Computed values

According to r2SCAN+D3(BJ)-ATM, Mg4S3O5 (space group R3) has a one-third of the trace of the high-frequency dielectric tensor of 4.174, a static refractive index n(0) averaged over directions of 2.043 and a signed birefringence (n$_{ε}$ − n$_{ω}$) of 0.014.

According to hybrid DFT (HSE06), MgCd2HgSe4 (space group I-42m) (-2.4% biaxial strain in the (001) plane) has a unit-cell parameter a of 5.949 Å, a cell length c of 12.63 Å, a D$_{calc}$ of 5.688 g/cm3, a mean nearest-neighbour distance of 2.599 Å, a shortest Cd–neighbor distance in the first coordination shell of 2.645 Å and a longest center-to-vertex distance in the Cd coordination polyhedron of 2.645 Å.